orthorhombic CuClF (Pmmn) by r2SCAN+U+rVV10 => average Bader volume of Cu 10.2 Å^3, average Bader volume of Cl 29.2 Å^3, average Bader volume of F 12.6 Å^3
Cs2AgCaBr5 (Cmc21) by r2SCAN+rVV10 => energy above the ground-state hull 26 meV atom⁻¹, E_coh per atom 3.38 eV per atom, mass density 4.20 g/cm3
Cs2NaMn(CN)6 (P21/c) by r2SCAN => single-crystal elastic constant C44 6.6 GPa, single-crystal elastic constant C55 5.3 GPa, single-crystal elastic constant C66 12.5 GPa, single-crystal elastic constant C15 -0.2 GPa, single-crystal elastic constant C25 -0.5 GPa, single-crystal elastic constant C35 0.2 GPa
triclinic C11H10N4O3S2 (P-1) by HSE06 => calculated direct band gap 3.45 eV, calculated band gap in the presence of spin-orbit coupling 3.45 eV
orthorhombic MnPd2Te2 (Ibam) by r2SCAN => average Bader charge of Mn 0.83 e, average Bader charge of Pd -0.24 e, average Bader charge of Te -0.17 e
tetragonal Fe2MnSi (P4/mmm) by r2SCAN => NN Fe–Fe separation 2.50 Å, nearest-neighbour Mn–Si distance 2.50 Å
Ta6W5Ge (Immm) by r2SCAN => optical absorption per unit volume of a small spherical particle in water between 400 and 700 nm 11 μm²/μm³, optical absorption per unit volume of a small spherical particle in water between 700 and 1350 nm 3.7 μm²/μm³
tetragonal Ba2PdAu3Zn4 (P-4m2) by r2SCAN => optical absorption per unit volume of a small spherical particle in water between 400 and 700 nm 24 μm²/μm³, optical absorption per unit volume of a small spherical particle in water between 700 and 1350 nm 4.8 μm²/μm³